Computed values

At the Boltzmann transport with scattering in proportion to the density of states (r2SCAN's bands fitted to HSE06's, with spin-orbit coupling) level, Ba3PbTe4 (Cmcm) (temperature: 600, bands: hse06, doping: 21) shows an n-type Seebeck coefficient S (n = 10²¹ cm⁻³, T = 600 K, τ⁻¹ ∝ DOS) of -42 uV/K and a Seebeck coefficient α with DOS-proportional scattering at a p-type doping level of 10²¹ cm⁻³ and 600 K of 22 uV/K.
At the Boltzmann transport with scattering in proportion to the density of states (r2SCAN's bands fitted to HSE06's, without spin-orbit coupling) level, rhombohedral PbSr3Te4 (R-3m) (temperature: 600, bands: hse06, doping: 21) shows an n-type Seebeck coefficient S (n = 10²¹ cm⁻³, T = 600 K, τ⁻¹ ∝ DOS) of -18 uV/K and a Seebeck coefficient α with DOS-proportional scattering at a p-type doping level of 10²¹ cm⁻³ and 600 K of 29 uV/K.
According to Boltzmann transport with scattering in proportion to the density of states (r2SCAN's bands fitted to HSE06's, with spin-orbit coupling), hexagonal Mg2Ni3O8 (P6_3mc) (temperature: 600, bands: hse06, doping: 21) has an n-type Seebeck coefficient S (n = 10²¹ cm⁻³, T = 600 K, τ⁻¹ ∝ DOS) of -67 uV/K and a Seebeck coefficient α with DOS-proportional scattering at a p-type doping level of 10²¹ cm⁻³ and 600 K of 147 uV/K.
According to Boltzmann transport with scattering in proportion to the density of states (r2SCAN's bands fitted to HSE06's, with spin-orbit coupling), orthorhombic RuS2 (Pnnm) (temperature: 600, bands: hse06, doping: 21) has an n-type Seebeck coefficient S (n = 10²¹ cm⁻³, T = 600 K, τ⁻¹ ∝ DOS) of -2 uV/K and a Seebeck coefficient α with DOS-proportional scattering at a p-type doping level of 10²¹ cm⁻³ and 600 K of 72 uV/K.
According to Boltzmann transport with scattering in proportion to the density of states (r2SCAN's bands fitted to HSE06's, with spin-orbit coupling), tetragonal CuLiO (I4/mmm) (temperature: 600, bands: hse06, doping: 21) has an n-type Seebeck coefficient S (n = 10²¹ cm⁻³, T = 600 K, τ⁻¹ ∝ DOS) of -20 uV/K and a Seebeck coefficient α with DOS-proportional scattering at a p-type doping level of 10²¹ cm⁻³ and 600 K of 60 uV/K.
According to Boltzmann transport with scattering in proportion to the density of states (r2SCAN's bands fitted to HSE06's, with spin-orbit coupling), delafossite CuO2Sc (R-3m) (temperature: 600, bands: hse06, doping: 21) has an n-type Seebeck coefficient S (n = 10²¹ cm⁻³, T = 600 K, τ⁻¹ ∝ DOS) of -66 uV/K and a Seebeck coefficient α with DOS-proportional scattering at a p-type doping level of 10²¹ cm⁻³ and 600 K of 263 uV/K.
According to Boltzmann transport with scattering in proportion to the density of states (r2SCAN's bands fitted to HSE06's, with spin-orbit coupling), cubic Ca2H6PdRu (Fm-3m) (temperature: 600, bands: hse06, doping: 21) has an n-type Seebeck coefficient S (n = 10²¹ cm⁻³, T = 600 K, τ⁻¹ ∝ DOS) of -48 uV/K and a Seebeck coefficient α with DOS-proportional scattering at a p-type doping level of 10²¹ cm⁻³ and 600 K of 137 uV/K.
At the Boltzmann transport with scattering in proportion to the density of states (r2SCAN's bands fitted to HSE06's, with spin-orbit coupling) level, Li3Ti5Co3Ni2Ge5 (I-4m2) (temperature: 600, bands: hse06, doping: 21) shows an n-type Seebeck coefficient S (n = 10²¹ cm⁻³, T = 600 K, τ⁻¹ ∝ DOS) of -76 uV/K and a Seebeck coefficient α with DOS-proportional scattering at a p-type doping level of 10²¹ cm⁻³ and 600 K of 199 uV/K.
According to Boltzmann transport with scattering in proportion to the density of states (r2SCAN's bands fitted to HSE06's, with spin-orbit coupling), rhombohedral AgCu3O2 (R-3m) (temperature: 600, bands: hse06, doping: 21) has an n-type Seebeck coefficient S (n = 10²¹ cm⁻³, T = 600 K, τ⁻¹ ∝ DOS) of -47 uV/K and a Seebeck coefficient α with DOS-proportional scattering at a p-type doping level of 10²¹ cm⁻³ and 600 K of 49 uV/K.
According to Boltzmann transport with scattering in proportion to the density of states (r2SCAN's bands fitted to HSE06's, with spin-orbit coupling), cubic K3SbSe3 (P2_13) (temperature: 600, bands: hse06, doping: 21) has an n-type Seebeck coefficient S (n = 10²¹ cm⁻³, T = 600 K, τ⁻¹ ∝ DOS) of -242 uV/K and a Seebeck coefficient α with DOS-proportional scattering at a p-type doping level of 10²¹ cm⁻³ and 600 K of 214 uV/K.
According to Boltzmann transport with scattering in proportion to the density of states (r2SCAN's bands fitted to HSE06's, with spin-orbit coupling), Li3Ti8Co3Ni6Sn8 (R3m) (temperature: 600, bands: hse06, doping: 21) has an n-type Seebeck coefficient S (n = 10²¹ cm⁻³, T = 600 K, τ⁻¹ ∝ DOS) of -120 uV/K and a Seebeck coefficient α with DOS-proportional scattering at a p-type doping level of 10²¹ cm⁻³ and 600 K of 105 uV/K.
At the Boltzmann transport with scattering in proportion to the density of states (r2SCAN's bands fitted to HSE06's, with spin-orbit coupling) level, As4S4 (I-42m) (temperature: 600, bands: hse06, doping: 21) shows an n-type Seebeck coefficient S (n = 10²¹ cm⁻³, T = 600 K, τ⁻¹ ∝ DOS) of 38 uV/K and a Seebeck coefficient α with DOS-proportional scattering at a p-type doping level of 10²¹ cm⁻³ and 600 K of 14 uV/K.
At the Boltzmann transport with scattering in proportion to the density of states (r2SCAN's bands fitted to HSE06's, without spin-orbit coupling) level, cubic K3SbTe3 (P2_13) (temperature: 600, bands: hse06, doping: 21) shows an n-type Seebeck coefficient S (n = 10²¹ cm⁻³, T = 600 K, τ⁻¹ ∝ DOS) of -248 uV/K and a Seebeck coefficient α with DOS-proportional scattering at a p-type doping level of 10²¹ cm⁻³ and 600 K of 182 uV/K.
According to Boltzmann transport with scattering in proportion to the density of states (r2SCAN's bands fitted to HSE06's, without spin-orbit coupling), pyrite-type MgTe2 (Pa-3) (temperature: 600, bands: hse06, doping: 21) has an n-type Seebeck coefficient S (n = 10²¹ cm⁻³, T = 600 K, τ⁻¹ ∝ DOS) of -35 uV/K and a Seebeck coefficient α with DOS-proportional scattering at a p-type doping level of 10²¹ cm⁻³ and 600 K of 74 uV/K.
According to Boltzmann transport with scattering in proportion to the density of states (r2SCAN's bands fitted to HSE06's, with spin-orbit coupling), cubic Ca2CsH6Rb (Fm-3m) (temperature: 600, bands: hse06, doping: 21) has an n-type Seebeck coefficient S (n = 10²¹ cm⁻³, T = 600 K, τ⁻¹ ∝ DOS) of -32 uV/K and a Seebeck coefficient α with DOS-proportional scattering at a p-type doping level of 10²¹ cm⁻³ and 600 K of 112 uV/K.
At the Boltzmann transport with scattering in proportion to the density of states (r2SCAN's bands fitted to HSE06's, with spin-orbit coupling) level, Cu3VO4 (I-42m) (temperature: 600, bands: hse06, doping: 21) shows an n-type Seebeck coefficient S (n = 10²¹ cm⁻³, T = 600 K, τ⁻¹ ∝ DOS) of 12 uV/K and a Seebeck coefficient α with DOS-proportional scattering at a p-type doping level of 10²¹ cm⁻³ and 600 K of 136 uV/K.
At the Boltzmann transport with scattering in proportion to the density of states (r2SCAN's bands fitted to HSE06's, with spin-orbit coupling) level, rhombohedral Nb3SbTe13Ti3 (R3m) (temperature: 600, bands: hse06, doping: 21) shows an n-type Seebeck coefficient S (n = 10²¹ cm⁻³, T = 600 K, τ⁻¹ ∝ DOS) of -43 uV/K and a Seebeck coefficient α with DOS-proportional scattering at a p-type doping level of 10²¹ cm⁻³ and 600 K of 120 uV/K.
According to Boltzmann transport with scattering in proportion to the density of states (r2SCAN's bands fitted to HSE06's, with spin-orbit coupling), orthorhombic CoGeTe (Pbca) (temperature: 600, bands: hse06, doping: 21) has an n-type Seebeck coefficient S (n = 10²¹ cm⁻³, T = 600 K, τ⁻¹ ∝ DOS) of -22 uV/K and a Seebeck coefficient α with DOS-proportional scattering at a p-type doping level of 10²¹ cm⁻³ and 600 K of 7 uV/K.
According to Boltzmann transport with scattering in proportion to the density of states (r2SCAN's bands fitted to HSE06's, with spin-orbit coupling), SbTeI (R-3) (temperature: 600, bands: hse06, doping: 21) has an n-type Seebeck coefficient S (n = 10²¹ cm⁻³, T = 600 K, τ⁻¹ ∝ DOS) of -4 uV/K and a Seebeck coefficient α with DOS-proportional scattering at a p-type doping level of 10²¹ cm⁻³ and 600 K of 57 uV/K.
At the Boltzmann transport with scattering in proportion to the density of states (r2SCAN's bands fitted to HSE06's, with spin-orbit coupling) level, orthorhombic CuNaO (Cmme) (temperature: 600, bands: hse06, doping: 21) shows an n-type Seebeck coefficient S (n = 10²¹ cm⁻³, T = 600 K, τ⁻¹ ∝ DOS) of -37 uV/K and a Seebeck coefficient α with DOS-proportional scattering at a p-type doping level of 10²¹ cm⁻³ and 600 K of 53 uV/K.
At the Boltzmann transport with scattering in proportion to the density of states (r2SCAN's bands fitted to HSE06's, with spin-orbit coupling) level, cuprite (Cu2O) shows an n-type Seebeck coefficient S (n = 10²¹ cm⁻³, T = 600 K, τ⁻¹ ∝ DOS) of -29 uV/K and a Seebeck coefficient α with DOS-proportional scattering at a p-type doping level of 10²¹ cm⁻³ and 600 K of 53 uV/K.
At the Boltzmann transport with scattering in proportion to the density of states (r2SCAN's bands fitted to HSE06's, with spin-orbit coupling) level, Li3Ti3Ta2Co5Ge5 (R3m) (temperature: 600, bands: hse06, doping: 21) shows an n-type Seebeck coefficient S (n = 10²¹ cm⁻³, T = 600 K, τ⁻¹ ∝ DOS) of -140 uV/K and a Seebeck coefficient α with DOS-proportional scattering at a p-type doping level of 10²¹ cm⁻³ and 600 K of 113 uV/K.